amorphous SiO2 with an OH coverage of 4.1 nm⁻², etch step (*O)3Si(OH) + HF(g) + MeOH(g) → (*O)3SiF + CH3OH(g) + H2O(g) (HF replacing OH, with MeOH as the proton's relay), 1.45 nm² cell, Si site starting with 1.59, 1.61, 1.64 and 1.65 Å bonds to O; transition-state theory on ωB97M-V//r²SCAN+rVV10 (remark: r2SCAN+rVV10 missed its lab check on barriers; one patch of a glass that a learned potential made; one site of one small amorphous model; the products lie above the transition state; the surface is metastable, as it has a lower form); log10 k (k in s⁻¹) at 25 °C, starting from the adsorbed state: -3.6; log10 k (k in s⁻¹) at 250 °C, starting from the adsorbed state: 3.1; log10 k (k in s⁻¹) at 600 °C, starting from the adsorbed state: 6.6